Calculated properties

KBa2InO4 (I-42m)
functional: r²SCANh
heat of formation: -2.09 eV per atom

Bi₂LaNa₃ (I4̄2d)
functional: r²SCAN+rVV10
heat of formation: -0.67 eV per atom

Os₃Pd₄Re₅ (R3m), spin-unpolarized
functional: DFT (r2SCAN)
heat of formation: -0.04 eV per atom

AcAsTe (Pnma)
functional: r²SCAN+rVV10
heat of formation: -1.50 eV per atom

CsPZn (P6₃/mmc)
functional: r²SCAN+rVV10
heat of formation: -0.55 eV per atom

MnN4H8Cl2 (C2/m)
functional: r²SCAN+rVV10
heat of formation: -0.52 eV per atom

KAl(CO3)(OH)2 (Cmcm)
functional: hybrid DFT (HSE06)
heat of formation: -1.93 eV per atom

Ba₆Cr₅O₁₆Si (R32)
functional: r²SCAN+U
heat of formation: -2.81 eV per atom

corundum-type dirhodium trioxide, spin-unpolarized
functional: DFT (r2SCAN)
heat of formation: -0.89 eV per atom
experiment: Rh2O3 (phase not stated): formation enthalpy -383 kJ/mol (298 K)

C₄Cs₃Cu (R3̄m)
functional: DFT (r2SCAN)
heat of formation: 0.21 eV per atom

marcasite sodium hyperoxide
functional: r²SCAN+rVV10
heat of formation: -0.90 eV per atom
experiment: NaO2 (Fm-3m): formation enthalpy -260.2 kJ/mol, or -0.8989 eV/atom (298 K)

WFeB2 (Pnma)
functional: DFT (r2SCAN)
heat of formation: -0.24 eV per atom

iron difluoride (I4₁/amd)
functional: r²SCAN+U
heat of formation: -2.31 eV per atom
experiment: FeF2 (P42/mnm): formation enthalpy -705.8 kJ/mol (298.15 K)

CuNaO (P6₃/mmc)
functional: DFT (r2SCAN)
heat of formation: -1.04 eV per atom

chromium sesquioxide (P2₁/c)
functional: r²SCAN+U
heat of formation: -2.21 eV per atom
experiment: Cr2O3 (R-3c): formation enthalpy -1139.7 kJ/mol (298 K)

Ba₃S₄Zn (P2₁/m)
functional: DFT (r2SCAN)
heat of formation: -2.04 eV per atom

CeS₂Ti (P3̄m1)
functional: DFT (PBE)
heat of formation: -1.54 eV per atom

BeB2Se4 (I-42m)
functional: DFT (r2SCAN)
heat of formation: -0.31 eV per atom

Ag₂PbSe₃ (Cmc2₁)
functional: r²SCAN+rVV10
heat of formation: -0.13 eV per atom

AgF₆U (P4₂/mcm)
functional: DFT (r2SCAN)
heat of formation: -3.17 eV per atom

nickel(II) perchlorate (R3̄)
functional: r²SCAN+rVV10
heat of formation: -0.19 eV per atom

Gd₄C₂H₂Se (P6₃/mmc)
functional: DFT (r2SCAN)
heat of formation: -0.88 eV per atom

LaLi₃O₃ (R3̄)
functional: HSEsol
heat of formation: -2.41 eV per atom

beta-silver aluminium oxide
functional: DFT (r2SCAN)
heat of formation: -2.10 eV per atom

tantalum(III) bromide (P6̄2m)
functional: r²SCAN+rVV10
heat of formation: -0.91 eV per atom

Cs5Pb6O9 (C2/m)
functional: DFT (r2SCAN)
heat of formation: -1.28 eV per atom

ordered Ga₀.₅Al₀.₅P (P3m1)
functional: r²SCANh
heat of formation: -0.65 eV per atom

kesterite Cu2ZnGeS4 (I-4)
functional: DFT (PBE)
heat of formation: -0.46 eV per atom

BaF2 (P4/nmm)
functional: r²SCAN0
heat of formation: -4.21 eV per atom
experiment: BaF2 (Fm-3m): formation enthalpy -1207.1 kJ/mol (298 K)

BaKO₆Os₂ (Fm3̄m)
functional: DFT (r2SCAN)
heat of formation: -1.67 eV per atom

NNiTa₃ (Cmcm)
functional: DFT (r2SCAN)
heat of formation: -0.71 eV per atom

BiCl₃Li₄S₂ (R3̄m)
functional: r²SCAN+D4
heat of formation: -1.59 eV per atom